[HSE06] diamond cubic silicon (Fd3̄m), substitutional Ga impurity paired with a substitutional Te impurity, charge 0, spin 1/2, about C3v symmetry, nucleus: Si with 4 Si at 2.36 Å, 4.48 Å from the atom with the most spin, mean of 3 alike, the lower in isotropic coupling's size of 2 such (remark: the cell is far too small for this state; sensitive to the k-mesh; the isotropic part lacks core polarization): A_iso(²⁹Si) = -13.2 MHz, anisotropic HF interaction constant b for ²⁹Si (defined by A∥ = a + 2b) = -0.14 MHz
[r2SCAN on HSE06 geometries] β-Si3N4 (P63/m), C on Si's site next to Ti on Si's site, charge -3, spin 1/2, about C1 symmetry, nucleus: Si with 4 N at 1.67 to 1.76 Å, 3.03 Å from the atom with the most spin (remark: the isotropic part lacks core polarization): A_iso(²⁹Si) = -29.5 MHz, anisotropic HF interaction constant b for ²⁹Si (defined by A∥ = a + 2b) = -0.69 MHz
[DD-PBE0 on HSE06 geometries] 4H-silicon carbide, S atom occupying a C lattice site paired with a vanadium atom occupying a Si lattice site, 4H polytype, charge +1, spin 1, on the quasi-cubic site of C and the quasi-cubic site of Si, about C3v symmetry, nucleus: Si with 4 C at 1.85 to 1.93 Å, 2.71 Å from the atom with the most spin, mean of 3 alike (remark: the isotropic part lacks core polarization): A_iso(²⁹Si) = -18.6 MHz, anisotropic HF interaction constant b for ²⁹Si (defined by A∥ = a + 2b) = -0.84 MHz
[r2SCAN on HSE06 geometries] ZrSiO4 (I41/amd), Al on Si's site next to Y on Zr's site, charge -1, spin 1/2, about Cs symmetry, nucleus: Si with 4 O at 1.62 to 1.63 Å, 3.51 Å from the atom with the most spin, mean of 2 alike (remark: the isotropic part lacks core polarization): A_iso(²⁹Si) = 1.78 MHz, anisotropic HF interaction constant b for ²⁹Si (defined by A∥ = a + 2b) = -0.28 MHz
[HSE06] Si2N2O (Cmc21), C on N's site next to N on O's site, charge +1, spin 1/2, about C1 symmetry, nucleus: Si with 3 N at 1.65 to 1.71 Å and 1 C at 1.83 Å, 1.71 Å from the atom with the most spin (remark: the isotropic part lacks core polarization): A_iso(²⁹Si) = 14.5 MHz, anisotropic HF interaction constant b for ²⁹Si (defined by A∥ = a + 2b) = -7.69 MHz
[DD-PBE0 on HSE06 geometries] α-quartz silicon dioxide, Hf atom occupying a Si lattice site paired with a P atom occupying a Si lattice site, charge 0, spin 1/2, about C1 symmetry, nucleus: Si with 4 O at 1.60 to 1.63 Å, 3.14 Å from the atom with the most spin (remark: this charge is never the stable one; the isotropic part lacks core polarization): A_iso(²⁹Si) = -5.18 MHz, anisotropic HF interaction constant b for ²⁹Si (defined by A∥ = a + 2b) = -1.83 MHz
[PBEsol on HSE06 geometries] monoclinic hafnia (P2₁/c), Al atom occupying a Hf lattice site paired with a Si atom occupying a Hf lattice site, charge 0, spin 1/2, about C1 symmetry, nucleus: Si with 4 O at 1.64 to 1.66 Å, part of the defect, 2.87 Å from the atom with the most spin (remark: a lower, rearranged state exists; the isotropic part lacks core polarization): A_iso(²⁹Si) = 16.2 MHz, anisotropic HF interaction constant b for ²⁹Si (defined by A∥ = a + 2b) = -0.58 MHz
[PBEsol on HSE06 geometries] zircon-type hafnium orthosilicate, Mn atom occupying a Hf lattice site, charge 0, spin 3/2, about C2v symmetry, nucleus: Si with 4 O at 1.60 to 1.64 Å, 2.66 Å from the atom with the most spin (remark: the isotropic part lacks core polarization): A_iso(²⁹Si) = -4.21 MHz, anisotropic HF interaction constant b for ²⁹Si (defined by A∥ = a + 2b) = -0.97 MHz